Computed values

S3TaTeW, 2D sheet by MACE-MPA-0 (machine-learned potential) → enthalpy of mixing from the two-dimensional end members TaWS4 and TaWTe4 of the same structure type -3.676 meV per atom